First-principles data

Fe4LaSb12 (No. 204) | DFT-r2SCAN | net magnetization 0.00 μB/atom
Cu2Gd3RbO6 (No. 166) | DFT-PBE | net magnetization 0.00 μB/atom